[DFT (PBEsol)] L12 ScPd3 (Pm-3m), (111) surface, 9.1 Å film: ⟨dNN⟩ = 2.716 Å, separation of the film's two opposite outermost atomic planes = 6.785 Å, separation of the closest pair of atoms = 2.702 Å
[DFT (PBE)] (110)-oriented B2 MgAu surface (Pm-3m, no. 221), 9.3 Å film: ⟨dNN⟩ = 2.819 Å, separation of the film's two opposite outermost atomic planes = 6.967 Å, separation of the closest pair of atoms = 2.791 Å
[DFT (PBE)] MoSeS (molybdenum sulfide selenide), 2D sheet: ⟨dNN⟩ = 2.452 Å, thickness between the outermost atoms = 3.444 Å, lattice constant a = 5.621 Å, average bond length from Se to its 3 closest atoms = 2.543 Å, average bond length from S to its 3 closest atoms = 2.409 Å
[DFT (PBE)] (110)-oriented zinc-blende boron phosphide surface (F-43m, no. 216), 20.9 Å film: ⟨dNN⟩ = 1.952 Å, separation of the film's two opposite outermost atomic planes = 19.56 Å, separation of the closest pair of atoms = 1.895 Å
[DFT (PBEsol)] niobium vanadium oxide NbVO5 (Cm, no. 8), (010) facet, 7.4 Å film: ⟨dNN⟩ = 1.725 Å, separation of the film's two opposite outermost atomic planes = 6.314 Å, separation of the closest pair of atoms = 1.600 Å
[rev-vdW-DF2] rhombohedral chromium tribromide, 2D sheet, 2 layers: ⟨dNN⟩ = 2.502 Å, thickness between the outermost atoms = 8.971 Å, mean layer spacing = 6.101 Å
[DFT (PBE)] ZrTiSi2 (Pmn21), (100) surface, 3.7 Å film: ⟨dNN⟩ = 2.522 Å, separation of the film's two opposite outermost atomic planes = 2.112 Å, separation of the closest pair of atoms = 2.409 Å
[r2SCAN meta-GGA] ruthenium nickel silicide RuNiSi2 (Pmn2_1, no. 31), (010) facet, 16.4 Å film: ⟨dNN⟩ = 2.324 Å, separation of the film's two opposite outermost atomic planes = 15.16 Å, separation of the closest pair of atoms = 2.261 Å
[r2SCAN meta-GGA] (110)-oriented rutile germanium dioxide surface (P4_2/mnm, no. 136), 12.5 Å film: ⟨dNN⟩ = 1.839 Å, separation of the film's two opposite outermost atomic planes = 11.95 Å, separation of the closest pair of atoms = 1.788 Å
[DFT (PBE)] NiPt, (110) film, about 12 Å thick ({100} on the underlying cubic axes), with Si for the outermost Pt: ⟨dNN⟩ = 2.510 Å, thickness between the outermost atoms = 9.425 Å, distance from a substituted site to the nearest host atom in the film = 2.369 Å
[PBE+D3(BJ)] Hf2P3I3 (Pm, no. 6), 2D sheet, 1 layer (remark: doubtful: the cells may differ in a second way, such as a distortion that only some of them made, so their differences needn't come from the stated change): ⟨dNN⟩ = 2.630 Å
[PBE+D3(BJ)] WMoSe4 (Cm), sheet, 2 layers: ⟨dNN⟩ = 2.530 Å, thickness between the outermost atoms = 9.737 Å, mean layer spacing = 6.378 Å